Calculated properties

1. Au5Ca4Si3 [Cm, #8], neutral Au vacancy defect (Vac_Au) (site 3 of 5), 36-atom host supercell, chemical potentials taken from the elemental phases: optB88-vdW (remark: doubtful: it includes the strain energy of another functional's geometry) energy of formation 1.50 eV
2. ZnNi6Ti [P4/mmm, #123], Cu at the Ni position (Cu_Ni) (site 2 of 2), 1 in every 24 substituted: PBEsol electronic DOS in a window of about ±0.4 eV centered on the Fermi energy 0.957 states/eV per atom, spin polarization P close to the Fermi level -11.55 %, largest atomic spin magnetic moment 0.124 μ_B